According to r2SCAN on r2SCAN+rVV10 geometries, intact adsorbed CH2 on p(2×2) asymmetric-dimer reconstruction of clean Si(100) (surface concentration Γ = 0.85 nm⁻²) has a vacuum level with the adsorbate relative to that of the adsorbate-free surface of -0.29 eV.

At the DFT-r2SCAN level, an O atom (neighbours Ga at 1.89 Å (which has 5 O), Ga at 1.89 Å (3 O), Ga at 1.92 Å (6 O); 2.79 Å from the defect) at interstitial H (charge -1; as H on metal; nearest metals Ga at 1.6 Å, Ga at 2.4 Å, Ga at 2.6 Å, Ga at 2.9 Å and Ga at 2.9 Å) in amorphous form of Ga2O3 (remark: not checked against measurements; a learned potential made the glass; the structure isn't a minimum in HSE06; usually not the lowest form at this charge; without the cell's charged background, about 0.2 eV higher per unit of positive charge; with the core hole its sign may differ) shows a ΔE_B(O 1s, initial state) with respect to the pristine-film O average of -0.42 eV and an initial-state ΔBE(O 1s) vs. the same atom without the defect of -0.28 eV.

At the scalar-relativistic r2SCAN level, an isolated neutral Ag–In atom pair (best candidate found for the electronic ground state) shows an energy of the highest occupied orbital at an internuclear distance of 0.8 Å of -5.57 eV, an energy of the highest occupied orbital at an internuclear distance of 0.9 Å of -5.88 eV, an energy of the highest occupied orbital at an internuclear distance of 1 Å of -5.61 eV, an energy of the highest occupied orbital at an internuclear distance of 1.1 Å of -5.55 eV, an energy of the highest occupied orbital at an internuclear distance of 1.2 Å of -5.05 eV and an energy of the highest occupied orbital at an internuclear distance of 1.3 Å of -4.37 eV.

According to rev-vdW-DF2, the transition state for diffusion of S into the Ni/Si-terminated NiSi(111) surface (axes b < a < c, 1.3 S atoms/nm², between its most stable site on the surface and that up to 2.15 Å deep) (remark: the saddle leads to a state with a displaced host atom) has a maximum atomic displacement d_max in the host of 1.12 Å and a host strain energy E_strain of 3.28 eV.

At the DFT-r2SCAN level, the complex formed by a P-on-Si substitution and a Si vacancy (PSi–VSi) in β-silicon nitride (space group P6_3/m) (charge -3, atom: P with 4 N at 1.50 to 1.72 Å, part of the defect) shows a QTAIM atomic charge of P in the ground state of 3.43 e.

According to ωB97M-V/SMD//B3LYP-D4 with no outer waters, [PtCl(OH)3(H2O)2] in water (six-coordinate octahedral, total spin 0) has a WBI of the Pt-Cl bond of 0.45, a minimum Pt–OH Wiberg bond order of 0.50, a highest WBI among the Pt–OH bonds of 0.61 and a platinum–water Wiberg bond order (WBO) of 0.27.

According to HISS + transition-state theory with r2SCAN prefactors, an O vacancy in amorphous In-Ga-Zn oxide (In:Ga:Zn = 1:4:1) (174-atom sample no. 3) (remark: a learned potential made the glass; not checked against measurements) has a log10 D (cm²/s) at 100 °C, E_F at the CBM, with trapping in charge state 0 of -33.7, a log10 D (cm²/s) at 200 °C, E_F at the CBM, with trapping in charge state 0 of -26.8, a log10 D (cm²/s) at 300 °C, E_F at the CBM, with trapping in charge state 0 of -22.2 and a log10 D (cm²/s) at 400 °C, E_F at the CBM, with trapping in charge state 0 of -19.1.

At the DFT-r2SCAN level, a Ga atom (bonded to 4 O; 2.62 Å from the defect) at an O vacancy holding one H (charge -1; as H on metal; the missing O was bonded to 2 In and 1 Ga; nearest metals Ga at 1.7 Å, In at 1.8 Å, In at 2.2 Å, Ga at 3.3 Å and Zn at 3.5 Å) in a-InGaZnO4 obtained at a quenching rate of 3 K ps⁻¹ (remark: not checked against measurements; a learned potential made the glass; it may ionize in a larger cell; metals trap two of the electrons, and in HSE06 such forms are almost never as stable as charge +1; without the cell's charged background, about 0.2 eV higher per unit of positive charge; with the core hole its sign may differ) shows a ΔE_B(Ga 1s, initial state) with respect to the pristine-film Ga average of -0.01 eV and an initial-state ΔBE(Ga 1s) vs. the same atom without the defect of -0.07 eV.

At the HSE06+D3(BJ)//r2SCAN+rVV10 level, a 2-atom Mn cluster on α-cristobalite SiO2(101) with 4.9 single silanols per nm² (lowest form found, unreacted with the surface) (remark: the same calculation in r2SCAN+rVV10 missed its lab check; the program warned about an electronic state) shows a binding energy per atom relative to isolated adatoms (positive = bound) of -0.06 eV, an energy required to detach a single atom from the cluster onto the bare surface as an isolated adatom of -0.12 eV and a cluster binding energy per atom with respect to atoms in vacuum (> 0 if bound) of 0.40 eV.

At the ωB97X-D3(BJ) level, gaseous SiPh (name: phenylsilicon) shows a Si partial atomic charge (Hirshfeld) of 0.11 e, a Hirshfeld charge on the phenyl ligand of -0.11 e, a Hirshfeld ρ_s(Si) of 0.88 and a Hirshfeld spin population on the phenyl ligand of 0.12.

At the DFT-PBEsol level, the Y-Nb-Sn compound YNb6Sn6 (space group P6/mmm) (r2SCAN-optimized geometry) shows an areal ballistic conductance for transport normal to the (0001) plane of 0.123 ×10¹⁵ S/m², an areal ballistic conductance for transport normal to the (10-10) plane of 0.168 ×10¹⁵ S/m², an areal ballistic conductance for transport normal to the (11-20) plane of 0.176 ×10¹⁵ S/m² and an areal ballistic conductance for transport normal to the (10-11) plane of 0.163 ×10¹⁵ S/m².

At the ωB97M-V/SMD//B3LYP-D4 level, the second intermediate in the aqueous cleavage of the Si-H bond of SiF3-H by HF2⁻ (3 further explicit waters, etchant at 1 mol/L, associative path; at this point: adduct) shows a Wiberg bond index (WBI) for the Si-H bond to the departing group of 0.77, a partial charge on the central Si from IAO population analysis of 1.76 e and an IAO charge q(H) of the leaving atom of -0.33 e.